{"compound": "SnZnGe2O6", "space_group": "C2/c, monoclinic", "system": "(0 0 1)-oriented surface, film 10.6 angstroms in thickness", "method": "HISS", "E_vac − E_VBM [eV]": 6.85}
{"compound": "ZrNi6Pt2", "space_group": "Immm, orthorhombic", "method": "r2SCAN meta-GGA", "N(E) within ~0.4 eV of EF [states/eV per atom]": 1.218, "mixing energy relative to ZrPt8 and ZrNi8 in the I4/mmm structure [meV per atom]": -22.41}
{"compound": "Ta3NbO8F4", "space_group": "Pmm2, orthorhombic", "method": "HSE06 hybrid DFT", "V/N [Å³/atom]": 15.1}
{"compound": "SrCa2Zn2", "space_group": "I4/mmm, tetragonal", "system": "Ni_Zn defect, doped with 25% nickel", "method": "HSE06 hybrid DFT", "N(E) within ~0.4 eV of EF [states/eV per atom]": 0.683}
{"compound": "TaW2MoSe8", "space_group": "Cm, monoclinic", "system": "Se_W^× defect (site 2 of 2), 24-atom supercell, referenced to the pure elements", "method": "rVV10", "defect formation enthalpy ΔHf [eV]": 3.32}
{"compound": "RbSc5Se8", "space_group": "C2/m", "method": "r2SCAN meta-GGA", "remark": "doubtful", "CBM effective mass [m0]": 0.89}
{"compound": "CaPdNiAl5", "space_group": "Imm2, orthorhombic", "method": "MGGAC", "N(E) within ~0.2 eV of EF [states/eV per atom]": 0.300}
{"compound": "AuHg2InS4", "space_group": "Pmn21", "method": "HSE06 hybrid DFT", "V/N [Å³/atom]": 25.7}
{"compound": "KZnSb", "space_group": "P63/mmc, hexagonal", "system": "(11-20)-oriented surface, film 4.5 angstroms in thickness", "method": "GAM", "remark": "doubtful: it includes the strain energy of another functional's geometry", "surface energy γ [J/m2]": 0.28}
{"compound": "Cu3Sn", "space_group": "P63/mmc, hexagonal", "system": "(0001)-oriented surface, film 4.2 angstroms in thickness", "method": "DFT-LDA", "vacuum work function [eV]": 4.76}
{"compound": "Sr4In2N", "space_group": "I41/amd", "system": "P substituting for N, 1 in 4", "method": "DFT-LDA", "N(E) within ~0.4 eV of EF [states/eV per atom]": 0.518}
{"compound": "HfNiSi", "space_group": "R-3m, rhombohedral", "method": "r2SCAN0", "remark": "doubtful", "calculated largest energy gap near the Fermi level [eV]": 1.084, "calculated energy separation between the highest filled and lowest empty states [eV]": 1.084}